Q: What does phonons alone in PBEsol, at 300 K give for NaMgIn2 [#129]?
A: The electron mean free path λ (300 K) is 12.3 nm.

Q: What does phonons alone in PBEsol, at 300 K give for BaNi2Ge [#59]?
A: The electron mean free path λ (300 K) is 9.5 nm.

Task: estimate the phonons alone in PBEsol, at 300 K result for LiCa2Pd2 [#71].
Answer: electron mean free path λ (300 K) 24.5 nm

Task: estimate the phonons alone in PBEsol, at 300 K result for LiCaAuPb [F-43m].
Answer: electron mean free path λ (300 K) 12.6 nm

Task: estimate the phonons alone in PBEsol, at 300 K result for YPt5P [#123].
Answer: electron mean free path λ (300 K) 21.6 nm

Q: What does phonons alone in PBEsol, at 300 K give for NaHf3P4 [R-3m]?
A: The electron mean free path λ (300 K) is 5.7 nm.

Task: estimate the phonons alone in PBEsol, at 300 K result for BaRuBH [#129].
Answer: electron mean free path λ (300 K) 3.4 nm

Q: What does phonons alone in PBEsol, at 300 K give for RbRhP [#129]?
A: The electron mean free path λ (300 K) is 10.1 nm.